Calculated properties

| formula | case | theory | substitutional energy [eV] |
|---|---|---|---|
| Bi2Sb2Ga2Te9 | Sn_Sb in a sheet, 1 of 4 replaced | PET-MAD-S 1.6 (machine-learned potential) | -0.15 |